crystal  space group  system  theory  result
Sn2GeSi5  #6  In substituting for Ge, 1 in 4  GGA-PBE  lattice constant a 5.840 Å; lattice constant b 4.107 Å; lattice constant c 8.224 Å; mean distance from the doped site to its 4 nearest neighbours 2.628 Å; change in volume per atom 1.323 %
MoWS3Te  #156  -  PBE+D3(BJ)  lattice constant a 3.232 Å; lattice constant c 12.45 Å
Sn2SeS3  #164  -  r2SCAN+D3(BJ)  lattice constant a 7.398 Å; lattice constant c 6.043 Å; density 4.783 g/cm³; mean distance to the nearest neighbour 2.597 Å; mean distance from Sn to its 6 nearest neighbours 2.605 Å
Al7YN8  #65  -  GGA-PBEsol  lattice constant a 5.915 Å; lattice constant b 8.313 Å; lattice constant c 5.942 Å